Calculated properties

NiZnAsBr (I4/mmm)
functional: r2SCAN+rVV10
magnetic moment: 0.00 μB/atom